RPBE//r²SCAN+rVV10 predicts that the etch step (*Ge)SiH(OH)2 + HF(g) → *GeH + SiHF(OH)2(g) (HF breaking the last Si-Ge back bond) on slab of Ge(111) whose top-layer atoms are each capped with one H (periodic slab with a lateral area of 1.25 nm²) (remark: not checked against measurements) has an energy of adsorption before reaction (negative = favourable) of -0.21 eV, an E(separated products) − E(separated reactants) of -1.39 eV, a reaction energy from separated reactants to adsorbed products of -1.27 eV and a desorption energy of the gas-phase product of -0.12 eV.

HSE06-D3(BJ)//r²SCAN+rVV10 with a CCSD(T) cluster correction predicts that the etch step (*O)3SiF + H2O(g) → (*O)2SiF(OH) + *OH (H2O breaking the Si-O back bond) on α-cristobalite SiO2(101) with 4.9 NH2 per nm² (1.63 nm² cell) (remark: not checked against measurements; the surface is metastable, as it has a lower form) has an energy of adsorption before reaction (negative = favourable) of -0.49 eV and an energy of reaction (infinitely separated reactants to product) of -0.06 eV.

HSE06-D3(BJ)//r²SCAN+rVV10 gives the etch step (*Si)2(*SiH)SnH + H2O2(g) → (*Si)(*SiH)SnH(OH) + *Si(OH) (H2O2 breaking the Sn-Si back bond; Sn in place of the reacting Si atom) on hydrogen-passivated Si(100)-2×1 surface with one hydrogen atom on each dimer atom (periodic slab with a lateral area of 1.18 nm²) (remark: not checked against measurements) an energy of adsorption before reaction (negative = favourable) of -0.28 eV and an energy of reaction (infinitely separated reactants to product) of -3.58 eV.

r²SCAN+rVV10 predicts that the reaction Ga(CH3)3(g) + H* → Ga(CH3)2* + CH4(g) (exchange with a surface group; the molecule's C atom bonds to the surface group's H atom, and the rest of the molecule stays on the surface) at a surface N atom on H-covered InN(000-1) (H on three top atoms in four, 1.30 nm² cell) (remark: not checked against measurements) has a ΔE_ads before reaction (negative if bound) of -1.87 eV, an energy of reaction between isolated reactants and isolated products of -0.81 eV, a reaction energy from separated reactants to adsorbed products, before desorption of -1.01 eV and a desorption energy of the gaseous product of 0.21 eV.

r²SCAN+rVV10 predicts that the etch step (*N)2SiF2 + PF3(g) → (*N)SiF3 + *N(PF2) (PF3 breaking the Si-N back bond; once the site has reacted with 1 HF; the site also has a dative bond to *NH2) on β-Si3N4(0001) with 6.0 NH2 and 6.0 NH per nm² (1.50 nm² cell) (remark: not checked against measurements) has an energy of adsorption before reaction (negative = favourable) of -0.45 eV.

HSE06-D3(BJ)//r²SCAN+rVV10 gives the reaction AlMe2Cl → AlMeCl* + Me* (dissociative adsorption) on bare HfO2(-111) in the monoclinic phase (periodic cell with a 1.31 nm² cross section) (remark: not checked against measurements) a pre-reaction adsorption energy (negative = energetically favorable) of -3.06 eV and a ΔE_r (separated reactants → product) at the best site found of -2.68 eV.